Computed values

crystal; system; theory; remark; result
amorphous In-Ga oxide (In:Ga = 1:2); "Ga atom (bonded to 4 O; 3.28 Å from the defect) at an O vacancy holding one H (charge +1; as H on metal; the missing O was bonded to 4 In; nearest metals In at 2.1 Å, In at 2.2 Å, In at 2.3 Å, Ga at 3.3 Å and In at 3.6 Å)"; LAK on r²SCAN geometries; "such values missed their lab check; a learned potential made the glass"; C_Q(⁷¹Ga) 4.4 MHz
amorphous Ga₂O₃ (a-Ga₂O₃); "Ga atom (bonded to 5 O; to 4 O without the defect; 3.37 Å from the defect) at an O vacancy (charge +2; the missing O was bonded to 3 Ga; nearest metals Ga at 2.1 Å, Ga at 2.1 Å, Ga at 2.3 Å, Ga at 2.7 Å and Ga at 3.1 Å)"; r2SCAN; "such values missed their lab check; a learned potential made the glass"; "C_Q(⁷¹Ga) 21.5 MHz; electric field gradient asymmetry parameter 0.28"
amorphous In-Ga-Zn oxide (In:Ga:Zn = 1:2:1); "Ga atom (with a share of the trapped electrons; neighbours O at 1.83, 1.90 and 1.91 Å; nearest metal In at 2.64 Å; 2.0 Å from the defect) at an O vacancy (charge 0; the missing O was bonded to 3 In and 1 Ga; nearest metals In at 1.3 Å, Ga at 2.0 Å, In at 2.4 Å, In at 2.5 Å and Zn at 3.1 Å)"; r2SCAN; "such values missed their lab check; a learned potential made the glass"; "C_Q(⁷¹Ga) 18.5 MHz; electric field gradient asymmetry parameter 0.41"
amorphous InGaZnO_x (In/Ga/Zn molar ratio 1/1/2); "Ga atom (bonded to 4 O; 3.95 Å from the defect) at an O vacancy holding one H (charge +1; as H on metal; the missing O was bonded to 2 Ga and 1 Zn; nearest metals Ga at 1.8 Å, Ga at 2.1 Å, Ga at 3.2 Å, Zn at 3.4 Å and Zn at 3.4 Å)"; r2SCAN; "such values missed their lab check; a learned potential made the glass; includes a lasting rearrangement of the glass"; "C_Q(⁷¹Ga) -24.8 MHz; electric field gradient asymmetry parameter 0.50"
amorphous InGaZnO_x (In/Ga/Zn molar ratio 5/1/3); "Ga atom (neighbours O at 1.81, 1.83, 1.83 and 1.92 Å; nearest metal Zn at 3.24 Å; 2.41 Å from the defect) at interstitial H (charge +1; as a hydroxyl; nearest metals Zn at 2.2 Å, Ga at 2.4 Å, In at 2.5 Å, In at 2.8 Å and In at 2.9 Å)"; LAK on r²SCAN geometries; "such values missed their lab check; a learned potential made the glass"; "C_Q(⁷¹Ga) 20.6 MHz; electric field gradient asymmetry parameter 0.47"
amorphous InGaZnO_x (In/Ga/Zn molar ratio 1/3/2); Ga atom (bonded to 5 O at 1.85 to 2.04 Å), defect-free, quenched sample 3; HSE06 on r²SCAN geometries; "such values missed their lab check; a learned potential made the glass"; C_Q(⁷¹Ga) -22.5 MHz
amorphous InGaZnO_x (In/Ga/Zn molar ratio 3/2/1); "Ga atom (bonded to 5 O; 3.68 Å from the defect) at interstitial H (charge -1; as H on metal; nearest metals In at 1.9 Å, In at 1.9 Å, Zn at 2.7 Å, In at 3.2 Å and In at 3.3 Å)"; LAK on r²SCAN geometries; "such values missed their lab check; a learned potential made the glass; usually not the lowest form at this charge"; C_Q(⁷¹Ga) -16.3 MHz
amorphous InGaZnO₄ (a-InGaZnO₄); Ga atom (bonded to 4 O at 1.84 to 1.88 Å), defect-free, quenched sample 3; HSE06 on r²SCAN geometries; "such values missed their lab check; a learned potential made the glass"; C_Q(⁷¹Ga) -15.4 MHz
amorphous InGaZnO_x (In/Ga/Zn molar ratio 2/1/2); "Ga atom (with a share of the trapped electrons; neighbours O at 1.91, 1.99 and 2.05 Å; nearest metal In at 3.09 Å; 1.56 Å from the defect) at an O vacancy holding one H (charge -1; as H on metal; the missing O was bonded to 3 In and 1 Ga; nearest metals Ga at 1.6 Å, In at 2.2 Å, In at 2.4 Å, In at 2.5 Å and Ga at 3.4 Å)"; r2SCAN; "such values missed their lab check; a learned potential made the glass; the structure isn't a minimum in HSE06; it may ionize in a larger cell; metals trap two of the electrons, and in HSE06 such forms are almost never as stable as charge +1"; "C_Q(⁷¹Ga) -24.5 MHz; electric field gradient asymmetry parameter 0.41"
amorphous InGaZnO_x (In/Ga/Zn molar ratio 3/1/2); "Ga atom (bonded to 4 O; 2.43 Å from the defect) at interstitial H (charge +1; as a hydroxyl; nearest metals Ga at 2.4 Å, In at 2.6 Å, In at 2.6 Å, Zn at 2.7 Å and In at 2.8 Å)"; HSE06 on r²SCAN geometries; "such values missed their lab check; a learned potential made the glass"; C_Q(⁷¹Ga) -10.6 MHz
amorphous InGaZnO_x (In/Ga/Zn molar ratio 1/4/1); "Ga atom (bonded to 5 O; 3.36 Å from the defect) at an O vacancy holding one H (charge +1; as H on metal; the missing O was bonded to 1 In and 2 Ga; nearest metals Ga at 1.7 Å, Ga at 1.9 Å, In at 2.2 Å, Ga at 3.4 Å and In at 3.4 Å)"; HSE06 on r²SCAN geometries; "such values missed their lab check; a learned potential made the glass"; C_Q(⁷¹Ga) -13.8 MHz
amorphous Ga-Zn mixed oxide with a molar Ga-to-Zn ratio of 2:1; "Ga atom (bonded to 4 O; 2.64 Å from the defect) at interstitial H (charge +1; as a hydroxyl; nearest metals Ga at 2.2 Å, Ga at 2.3 Å, Ga at 2.6 Å, Ga at 2.8 Å and Ga at 3.4 Å)"; r2SCAN; "such values missed their lab check; a learned potential made the glass"; "C_Q(⁷¹Ga) -11.0 MHz; electric field gradient asymmetry parameter 0.74"
amorphous In-Ga oxide (In:Ga = 1:5); Ga atom (bonded to 4 O at 1.81 to 1.88 Å) (the lower in coupling of 2 such), defect-free, quenched sample 2; HSE06 on r²SCAN geometries; "such values missed their lab check; a learned potential made the glass"; C_Q(⁷¹Ga) -19.0 MHz
amorphous In-Ga mixed oxide with a molar In-to-Ga ratio of 1:1; "Ga atom (bonded to 4 O; 1.69 Å from the defect) at an O vacancy (charge +2; the missing O was bonded to 1 In and 2 Ga; nearest metals Ga at 1.7 Å, Ga at 1.8 Å, In at 2.1 Å, Ga at 3.0 Å and Ga at 3.2 Å)"; r2SCAN; "such values missed their lab check; a learned potential made the glass"; "C_Q(⁷¹Ga) 15.3 MHz; electric field gradient asymmetry parameter 0.28"
amorphous InGaZnO_x (In/Ga/Zn molar ratio 2/1/1); "Ga atom (bonded to 4 O; 2.73 Å from the defect) at an O vacancy (charge +2; the missing O was bonded to 2 In and 1 Zn; nearest metals In at 2.5 Å, In at 2.5 Å, Zn at 2.6 Å, Ga at 2.7 Å and Ga at 3.4 Å)"; r2SCAN; "such values missed their lab check; a learned potential made the glass"; "C_Q(⁷¹Ga) 21.6 MHz; electric field gradient asymmetry parameter 0.45"
amorphous InGaZnO_x (In/Ga/Zn molar ratio 2/2/1); "Ga atom (bonded to 5 O; 3.86 Å from the defect) at interstitial H (charge -1; as H on metal; nearest metals In at 1.7 Å, In at 3.1 Å, In at 3.2 Å, Ga at 3.4 Å and Ga at 3.5 Å)"; LAK on r²SCAN geometries; "such values missed their lab check; a learned potential made the glass; usually not the lowest form at this charge; includes a lasting rearrangement of the glass"; C_Q(⁷¹Ga) 15.6 MHz
amorphous In-Ga-Zn oxide (In:Ga:Zn = 1:3:6); "Ga atom (bonded to 4 O; 3.74 Å from the defect) at interstitial H (charge -1; as H on metal; nearest metals Zn at 1.6 Å, Ga at 2.4 Å, Zn at 2.8 Å, Zn at 2.9 Å and Zn at 3.0 Å)"; LAK on r²SCAN geometries; "such values missed their lab check; a learned potential made the glass; usually not the lowest form at this charge"; C_Q(⁷¹Ga) -20.8 MHz
amorphous Ga-Zn mixed oxide with a molar Ga-to-Zn ratio of 5:1; Ga atom (bonded to 5 O at 1.86 to 2.06 Å), defect-free, quenched sample 2; LAK on r²SCAN geometries; "such values missed their lab check; a learned potential made the glass"; C_Q(⁷¹Ga) -17.3 MHz
amorphous InGaZnO_x (In/Ga/Zn molar ratio 3/1/1); "Ga atom (bonded to 6 O; 4.00 Å from the defect) at an O vacancy holding one H (charge +1; as H on metal; the missing O was bonded to 2 In and 1 Zn; nearest metals In at 1.8 Å, Zn at 1.9 Å, In at 2.1 Å, In at 3.3 Å and Zn at 3.4 Å)"; HSE06 on r²SCAN geometries; "such values missed their lab check; a learned potential made the glass; includes a lasting rearrangement of the glass"; C_Q(⁷¹Ga) -26.8 MHz
amorphous In-Ga mixed oxide with a molar In-to-Ga ratio of 2:1; "Ga atom (bonded to 4 O; 2.72 Å from the defect) at an O vacancy holding one H (charge +1; as H on metal; the missing O was bonded to 2 In and 1 Ga; nearest metals In at 2.0 Å, In at 2.1 Å, Ga at 2.8 Å, In at 3.1 Å and Ga at 3.2 Å)"; r2SCAN; "such values missed their lab check; a learned potential made the glass; includes a lasting rearrangement of the glass"; "C_Q(⁷¹Ga) -20.1 MHz; electric field gradient asymmetry parameter 0.27"
amorphous InGaZnO_x (In/Ga/Zn molar ratio 4/2/3); "Ga atom (bonded to 5 O; to 4 O without the defect; 2.39 Å from the defect) at an O vacancy (charge +2; the missing O was bonded to 2 In and 1 Ga; nearest metals In at 2.3 Å, In at 2.3 Å, Ga at 2.4 Å, Zn at 2.6 Å and Zn at 3.4 Å)"; r2SCAN; "such values missed their lab check; a learned potential made the glass"; "C_Q(⁷¹Ga) 30.9 MHz; electric field gradient asymmetry parameter 0.88"